## BiCd$_{2}$Cl$_{7}$(001) surface (space group P2$_{1}$, #4)
r2SCAN+rVV10 results
surface energy: 0.07 J/m²

## Co$_{4}$IrGa$_{8}$(110) surface (space group P4/mmm, #123)
r2SCAN results
surface energy: 1.27 J/m²

## SrBiMnFeO$_{6}$(01$\bar{1}$2) surface (space group R3, #146)
r2SCAN+U results
surface energy: 0.98 J/m²

## NaCo3Ru4O12 (space group Im-3), (301) surface
r2SCAN results
surface energy: 1.66 J/m²

## Ti$_{2}$MnNiSi$_{2}$(10$\bar{1}$) surface (space group P2$_{1}$/m, #11)
r2SCAN+rVV10 results
surface energy: 2.50 J/m²

## La$_{2}$PdAs$_{2}$(11$\bar{2}$8) surface (space group P6$_{3}$/mmc, #194)
r2SCAN results
surface energy: 0.99 J/m²

## Li$_{3}$In$_{3}$Sn$_{5}$(112) surface (space group P$\bar{4}$2m, #111)
r2SCAN+rVV10 results
surface energy: 0.70 J/m²

## Cs$_{4}$(CN)Cl$_{3}$(101) surface (space group Aem2, #39)
r2SCAN results
remark: perhaps lowered by a distortion
surface energy: 0.17 J/m²

## CaMnFeNbN$_{4}$(100) surface (space group P$\bar{4}$2$_{1}$m, #113)
r2SCAN results
surface energy: 1.51 J/m²

## W$_{3}$Te$_{2}$S$_{12}$(001) surface (space group P1, #1)
r2SCAN+D4 results
surface energy: 0.11 J/m²

## BiNbReO$_{6}$(11$\bar{2}$) surface (space group Pc, #7)
r2SCAN results
remark: may be polar
surface energy: 0.81 J/m²

## ZrNb$_{3}$Cr$_{2}$Mn$_{6}$(010) surface (space group Cm, #8)
r2SCAN results
surface energy: 2.19 J/m²